Calculated properties

CsCl-type titanium aluminide by GGA-PBEsol (remark: without LO-TO splitting) → ω_max(Γ) 323 cm-1